DFT results

At the HSE06 level, Ge1 Pt3 Si2 Zr3 (space group Imm2) shows a computed VBM–CBM gap of 1.71 eV.